DFT results

Compound & Space group & Functional & Result \\
\hline
YIr$_{2}$Ge$_{2}$ & #139 & DFT-r2SCAN & interband ε$_{2}$ at 0.5 eV 22; interband ε$_{2}$ at 0.75 eV 26; interband ε$_{2}$ at 1 eV 27; interband ε$_{2}$ at 1.25 eV 22; interband ε$_{2}$ at 1.5 eV 15; interband ε$_{2}$ at 2 eV 15 \\
La$_{2}$Pd$_{5}$Ag & #139 & DFT-r2SCAN & interband ε$_{2}$ at 0.5 eV 0.90; interband ε$_{2}$ at 0.75 eV 0.01; interband ε$_{2}$ at 1 eV 1.2; interband ε$_{2}$ at 1.25 eV 13; interband ε$_{2}$ at 1.5 eV 18; interband ε$_{2}$ at 2 eV 21 \\
La$_{3}$In$_{4}$Al$_{2}$ & #12 & DFT-r2SCAN & interband ε$_{2}$ at 0.5 eV 55; interband ε$_{2}$ at 0.75 eV 36; interband ε$_{2}$ at 1 eV 27; interband ε$_{2}$ at 1.25 eV 27; interband ε$_{2}$ at 1.5 eV 29; interband ε$_{2}$ at 2 eV 22 \\
MnPdAuZn & I-4m2 & DFT-r2SCAN & interband ε$_{2}$ at 3 eV 12; interband ε$_{2}$ at 5 eV 6.5 \\
KBaHg$_{6}$ & #187 & DFT-r2SCAN & interband ε$_{2}$ at 0.5 eV 112; interband ε$_{2}$ at 0.75 eV 37; interband ε$_{2}$ at 1 eV 16; interband ε$_{2}$ at 1.25 eV 7.5; interband ε$_{2}$ at 1.5 eV 8.0; interband ε$_{2}$ at 2 eV 3.1 \\
Y$_{2}$Rh$_{3}$Pt & #166 & DFT-r2SCAN & interband ε$_{2}$ at 3 eV 16; interband ε$_{2}$ at 5 eV 7.4 \\
LaY2Ag & P4/mmm & DFT-r2SCAN & interband ε$_{2}$ at 0.5 eV 64; interband ε$_{2}$ at 0.75 eV 47; interband ε$_{2}$ at 1 eV 32; interband ε$_{2}$ at 1.25 eV 32; interband ε$_{2}$ at 1.5 eV 26; interband ε$_{2}$ at 2 eV 17 \\
CaLa$_{2}$Pd$_{9}$ & #123 & DFT-r2SCAN & interband ε$_{2}$ at 3 eV 16; interband ε$_{2}$ at 5 eV 11 \\
LaCuZn$_{2}$Al & #44 & DFT-r2SCAN & interband ε$_{2}$ at 3 eV 8.3; interband ε$_{2}$ at 5 eV 8.0 \\
SrCoSi & #129 & r²SCAN+rVV10 & interband ε$_{2}$ at 3 eV 8.7; interband ε$_{2}$ at 5 eV 3.4 \\
Ti3Te & Pm-3m & DFT-r2SCAN & interband ε$_{2}$ at 0.5 eV 67; interband ε$_{2}$ at 0.75 eV 47; interband ε$_{2}$ at 1 eV 33; interband ε$_{2}$ at 1.25 eV 30; interband ε$_{2}$ at 1.5 eV 28; interband ε$_{2}$ at 2 eV 22 \\
YMg$_{7}$ & #225 & DFT-r2SCAN & interband ε$_{2}$ at 3 eV 8.5; interband ε$_{2}$ at 5 eV 1.9 \\